Simulation summary

Within hybrid DFT (HSE06), CoIrLa in Imma, No. 74 is found to have a lowest optical-branch frequency at the BZ center (negative for an imaginary mode) of 69.08 cm^-1.
CoPd$_{2}$PtSi$_{5}$ in P3m1, No. 156 was studied in PET-OMat-S (machine-learned potential), where its lowest optical-branch frequency at the BZ center (negative for an imaginary mode) equals 20.91 cm^-1.
CuFe$_{4}$V$_{5}$ in P4/mmm, No. 123 was studied in DFT (r2SCAN) (remark: doubtful: it relaxed to a cell whose proportions differ from the given one's by over 8%), where its lowest optical-branch frequency at the BZ center (negative for an imaginary mode) equals 83.73 cm^-1.
Within PET-OMat-S (machine-learned potential), AsInSn in I4mm, No. 107 is found to have a lowest optical-branch frequency at the BZ center (negative for an imaginary mode) of 26.51 cm^-1.
C7H8Se in P21 was studied in rVV10, where its lowest optical-branch frequency at the BZ center (negative for an imaginary mode) equals 30.18 cm^-1.
C$_{10}$H$_{12}$N$_{2}$ in Cc, No. 9 (under 1.5 GPa) was studied in r²SCAN+D3(BJ), where its lowest optical-branch frequency at the BZ center (negative for an imaginary mode) equals 18.25 cm^-1.
Pb$_{2}$Si$_{13}$Sn in P$\bar{4}$2m, No. 111 was studied in SG4, where its lowest optical-branch frequency at the BZ center (negative for an imaginary mode) equals 50.00 cm^-1.
Mn2SnAl in P4/mmm was studied in MACE-MPA-0 (machine-learned potential), where its lowest optical-branch frequency at the BZ center (negative for an imaginary mode) equals 121.5 cm^-1.
Within DFT (PBEsol), Fe$_{3}$Mn$_{2}$Pt$_{5}$ in P4/mmm, No. 123 (remark: not the ground state) is found to have a lowest optical-branch frequency at the BZ center (negative for an imaginary mode) of 43.73 cm^-1.
Fe3PtPd2Ni2 in Amm2 was studied in PET-OMat-S (machine-learned potential), where its lowest optical-branch frequency at the BZ center (negative for an imaginary mode) equals 90.55 cm^-1.
Within DFT (PBEsol), Hf$_{2}$N$_{4}$TiZr in Pmmm, No. 47 is found to have a lowest optical-branch frequency at the BZ center (negative for an imaginary mode) of 119.0 cm^-1.
As$_{2}$Bi$_{2}$Hf$_{3}$Zr in P3m1, No. 156 was studied in DFT (PBEsol), where its lowest optical-branch frequency at the BZ center (negative for an imaginary mode) equals 68.59 cm^-1.
C$_{6}$H$_{13}$ClN$_{2}$ in Cmc2$_{1}$, No. 36 (under 3 GPa) was studied in r²SCAN+D3(BJ), where its lowest optical-branch frequency at the BZ center (negative for an imaginary mode) equals 75.32 cm^-1.
Within DFT (PBEsol), LaNiTi in Pnma, No. 62 is found to have a lowest optical-branch frequency at the BZ center (negative for an imaginary mode) of 38.47 cm^-1.
C$_{2}$H$_{12}$F$_{6}$N$_{6}$Ti in C2/m, No. 12 was studied in SevenNet-0+D3(BJ) (machine-learned potential), where its lowest optical-branch frequency at the BZ center (negative for an imaginary mode) equals 60.68 cm^-1.
Within PET-OMat-S (machine-learned potential), InTi3Bi5 in P6/mmm is found to have a lowest optical-branch frequency at the BZ center (negative for an imaginary mode) of -59.34 cm^-1.